First-principles data

We ran r²SCAN+rVV10 on Sc4BiS2 [P63/mmc] and found that its bulk modulus is 82 GPa.
When platinum silver silicide (Pt5AgSi) [P4/mmm] is calculated with DFT-PBEsol, the bulk modulus is 231 GPa.
When hafnium zirconium carbide (HfZr2C2) [C2/m] is calculated with DFT-r2SCAN, the bulk modulus is 168 GPa.
When copper vanadium oxide (Cu3VO6) [Cmc21] is calculated with r²SCAN+U, the bulk modulus is 60 GPa.
When aluminum germanide (Al5Ge) [Cmmm] is calculated with DFT-PBEsol, the bulk modulus is 78 GPa.
When titanium tin silicide (Ti8SnSi7) [P-1] is calculated with DFT-r2SCAN, the bulk modulus is 145 GPa.
When indium tin sulfide (InSnS3) [P-31m] is calculated with r²SCAN+rVV10, the bulk modulus is 32 GPa.
We ran DFT-r2SCAN on magnesium titanium oxide (Mg2Ti3O8) [P63mc] and found that its bulk modulus is 153 GPa.